DFT results

Q: What does PBEsol give for the solute Ru on the (111) surface of Rh [Fm-3m] (unreconstructed, with the B step (close-packed, with a triangular microfacet), on the vicinal (332) surface with terraces 12.3 Å wide, one Ru per 8.0 Å of step, relative to Ru in place of a top-layer Rh atom in the terrace's middle) (remark: not checked against measurements)?
A: The E_site (solute replacing Rh at the step edge) is 0.12 eV, the relative energy of the solute on a first-layer Rh lattice site at the base of the step is -0.24 eV, the site energy of the solute adsorbed at the step, with a bulk reservoir for the extra rhodium atom is 0.96 eV and the site energy as a terrace adatom (extra Rh atom referenced to the bulk) is 1.99 eV.

Q: What does RPBE on rescaled r2SCAN geometries (VASP) give for Nb on Al's site at the coherent twin boundary on (111) in Al3Sc [Pm-3m] (a mirror twin, relative to its site in the bulk) (remark: not checked against measurements; the reference site may not be converged)?
A: The E_seg (0.0 Å from the fault midplane, coordinated by 8 Al + 4 Sc) is -0.027 eV and the E_seg (2.3 Å from the fault midplane, coordinated by 8 Al + 4 Sc) is -0.049 eV.

Task: estimate the PBEsol on rescaled r2SCAN geometries (VASP) result for Cu interstitial at the (111) intrinsic stacking fault in CSi [F-43m, cubic] (q = +1, with respect to the lowest-energy bulk site on the polar fault's low-energy side) (remark: not checked against measurements; uncertain by about 0.01 eV from the potential step across the fault).
Answer: E_site (1.6 Å from the fault midplane toward the cation face, neighbors: 3 C) 0.366 eV and E_site (4.1 Å from the fault midplane toward the cation face, neighbors: 4 C) 0.021 eV

Q: What does PBEsol on rescaled r2SCAN geometries (VASP) give for substitutional O solute on the Se site at the (0001) deformation fault (I2) in CdSe [P63mc, hexagonal] (charge state 0, relative to its bulk site) (remark: not checked against measurements)?
A: The relative energy of the site in a cubic-stacked layer 0.4 Å from the fault centre towards the anion-terminated face is 0.022 eV, the E_site at d = 3.1 Å from the fault center (cation-face side, cubic layer) is 0.022 eV and the relative defect energy ΔE at a hexagonal (h) site 4.0 Å from the fault mid-plane towards the anion-polar face is -0.003 eV.

Q: What does r2SCAN (VASP) give for interstitial lithium at a coherent (111) twin boundary in BP [F-43m, cubic] (rotation-related twin domains, q = +1, E − E_bulk, with E_bulk at its most stable bulk site on the polar boundary's lower-energy side) (remark: not checked against measurements; uncertain by about 0.005 eV from the potential step across the fault)?
A: The defect site energy at a distance of 0.1 Å from the central plane of the fault in the anion-face direction (coordination: 3 B, 3 P) is -0.001 eV, the relative defect energy ΔE at a site neighbouring 4 P, 2.3 Å from the fault mid-plane on the anion-face side is 0.855 eV, the E_site (2.3 Å from the fault midplane toward the cation face, neighbors: 4 B) is 0.042 eV, the relative defect energy ΔE at a site neighbouring 4 B, 3.0 Å from the fault mid-plane on the anion-face side is 0.005 eV, the site energy E_site for a position adjacent to 4 P and 6 B, offset 3.0 Å from the middle of the fault toward the cation-polar face is 0.889 eV and the E_site (4.9 Å from the fault midplane toward the cation face, neighbors: 4 B) is 0.046 eV.

Q: What does HSE06 on r2SCAN geometries (VASP) give for Mn_Ga at the (111) CTB in AsGa [F-43m, cubic] (rotational twin, q = -1, referenced to the corresponding bulk site on the polar fault's low-energy side) (remark: not checked against measurements; uncertain by about 0.005 eV from the potential step across the fault)?
A: The relative defect energy ΔE at a hexagonal (h) site 1.2 Å from the fault mid-plane towards the anion-polar face is -0.022 eV and the E_site at d = 2.0 Å from the fault center (cation-face side, cubic layer) is -0.005 eV.